DFT results

With PBEsol, we obtain for layered hexagonal phase of AlN containing zinc at 8.33% and zirconium at 8.33% of the cation sites, constrained to stay flat (Al40Zn4Zr4N48 SQS supercell, one configuration, coherent with wurtzite (0001) at -1% biaxial strain) (remark: the same calculation in HSE06 missed its lab check) a calculated band gap (counting any defect levels) of 1.79 eV.
With r2SCAN+rVV10, we obtain for SiH2I2 on the wurtzite ZnO (10-10) surface, bare (coverage 0.75 per nm², reacted: split into SiH2I (on O and Zn) and I (on Zn), 1 I-Si bond opened) (remark: not checked against measurements; other products may be lower) a reactive adsorption energy from the gas (negative if exothermic) of -3.29 eV.
With harmonic transition-state theory on rev-vdW-DF2, we obtain for the surface reaction Rh(cyclo[C(CH2)CHCHCHCH])(chd)(ads) → Rh(chd)(ads) + cyclo[C(CH2)CHCHCHCH](ads) on Rh(100) (chd: 1,3-cyclohexadiene) (remark: this method missed its lab check on barriers) a log10 of the backward rate constant in s⁻¹ (300 °C, per site at unit coverages) of 9.9.
With HSE06, we obtain for the vacancy-Y pair (Vac_Al–Y_Al) in α-alumina [#167] (charge 0, spin 1/2, about C1 symmetry, nucleus: O with 3 Al at 1.77 to 1.83 Å, 2.7 Å from the atom with the most spin) (remark: a lower, rearranged state exists) a net p spin on the atom (in its PAW sphere) of 0.020 electrons.